1. Sr atom inserted into amorphous Al2O3, charge state +2, EF at midgap, averaged over the lowest-energy site of each cell: r²SCAN+rVV10 on r²SCAN geometries (remark: not checked against measurements; a learned potential made the glass) solution energy relative to bulk Sr -3.12 eV, E_sol vs. isolated Sr atom -5.09 eV